First-principles data

Task: estimate the r2SCAN+U result for Ni2Mo3O12 (space group C2/c, #15).
Answer: bulk modulus K 36 GPa

Q: What does DFT-r2SCAN give for Y3Al2B3O12 (space group Ia-3d, #230)?
A: The mass density is 4.88 g/cm^3, the energy above the convex hull of competing phases is 142 meV per atom and the cohesive energy per atom is 6.83 eV atom⁻¹.